compound & space group & method & result \\
\hline
Gd2W3O12 & Pbcn & r²SCAN & mean on site force constant (Gd) 212 N/m; mean on site force constant (W) 1095 N/m; mean on site force constant (O) 276 N/m \\
distrontium stannate & #55 & r²SCAN & mean on site force constant (Sr) 147 N/m; mean on site force constant (Sn) 359 N/m; mean on site force constant (O) 155 N/m \\
BaMgP2O7 & P21/c & r²SCAN & mean on site force constant (Ba) 100 N/m; mean on site force constant (Mg) 162 N/m; mean on site force constant (P) 1038 N/m; mean on site force constant (O) 358 N/m \\
CaSi2B2O8 & #62 & r²SCAN & mean on site force constant (Ca) 102 N/m; mean on site force constant (Si) 784 N/m; mean on site force constant (B) 490 N/m; mean on site force constant (O) 394 N/m \\
half-Heusler DyPtBi & - & r²SCAN & mean on site force constant (Dy) 134 N/m; mean on site force constant (Pt) 106 N/m; mean on site force constant (Bi) 132 N/m \\
alpha-PbO2-type magnesium difluoride & - & r²SCAN & mean on site force constant (Mg) 198 N/m; mean on site force constant (F) 129 N/m \\
B2 TiTc & - & r²SCAN & mean on site force constant (Ti) 165 N/m; mean on site force constant (Tc) 186 N/m \\
strontium rhodium fluoride (SrRhF6) & #2 & r²SCAN & mean on site force constant (Sr) 63 N/m; mean on site force constant (Rh) 771 N/m; mean on site force constant (F) 145 N/m \\
Mn2FeSbO6 & #14 & r2SCAN+U & mean on site force constant (Mn) 131 N/m; mean on site force constant (Fe) 221 N/m; mean on site force constant (Sb) 565 N/m; mean on site force constant (O) 197 N/m \\
C5H3N3 & #19 & r2SCAN+rVV10 & mean on site force constant (C) 823 N/m; mean on site force constant (H) 231 N/m; mean on site force constant (N) 611 N/m \\
ZnO & F-43m & r²SCAN & mean on site force constant (Zn) 176 N/m; mean on site force constant (O) 206 N/m \\
Sr3Al3TaSi2O14 & #150 & r²SCAN & mean on site force constant (Sr) 112 N/m; mean on site force constant (Al) 422 N/m; mean on site force constant (Ta) 534 N/m; mean on site force constant (Si) 757 N/m; mean on site force constant (O) 288 N/m \\
sodium lithium niobium selenide (NaLiNb2Se4) & #164 & r²SCAN & mean on site force constant (Na) 42 N/m; mean on site force constant (Li) 28 N/m; mean on site force constant (Nb) 264 N/m; mean on site force constant (Se) 158 N/m \\
HfP2O6F2 & #164 & r2SCAN+rVV10 & mean on site force constant (Hf) 434 N/m; mean on site force constant (P) 1091 N/m; mean on site force constant (O) 388 N/m; mean on site force constant (F) 250 N/m \\
Sr2Cu(BO3)2 & C2/m & r²SCAN & mean on site force constant (Sr) 114 N/m; mean on site force constant (Cu) 238 N/m; mean on site force constant (B) 610 N/m; mean on site force constant (O) 302 N/m \\
copper titanium oxide (Cu2Ti3O8) & #12 & r²SCAN & mean on site force constant (Cu) 158 N/m; mean on site force constant (Ti) 316 N/m; mean on site force constant (O) 209 N/m \\
Fe-Co compound FeCo & #227 & r²SCAN & mean on site force constant (Fe) 190 N/m; mean on site force constant (Co) 174 N/m \\
yttrium bismuth oxide (Y3BiO3) & #12 & r²SCAN & mean on site force constant (Y) 175 N/m; mean on site force constant (Bi) 92 N/m; mean on site force constant (O) 143 N/m \\
scandium molybdenum oxide (Sc3MoO6) & #148 & r2SCAN+U & mean on site force constant (Sc) 248 N/m; mean on site force constant (Mo) 400 N/m; mean on site force constant (O) 197 N/m \\
bismuth tin selenide (Bi2Sn3Se6) & #166 & r2SCAN+rVV10 & mean on site force constant (Bi) 80 N/m; mean on site force constant (Sn) 47 N/m; mean on site force constant (Se) 63 N/m \\
caesium selenocyanate & #62 & r2SCAN+rVV10 & mean on site force constant (Cs) 30 N/m; mean on site force constant (C) 703 N/m; mean on site force constant (N) 572 N/m; mean on site force constant (Se) 162 N/m \\
Ag4GeP10 & #160 & r²SCAN & mean on site force constant (Ag) 76 N/m; mean on site force constant (Ge) 74 N/m; mean on site force constant (P) 205 N/m \\
lanthanum magnesium manganese nitride (LaMg2MnN4) & #31 & r²SCAN & mean on site force constant (La) 169 N/m; mean on site force constant (Mg) 160 N/m; mean on site force constant (Mn) 479 N/m; mean on site force constant (N) 217 N/m \\
gold aluminum telluride (AuAl5Te8) & #111 & r2SCAN+rVV10 & mean on site force constant (Au) 52 N/m; mean on site force constant (Al) 130 N/m; mean on site force constant (Te) 113 N/m \\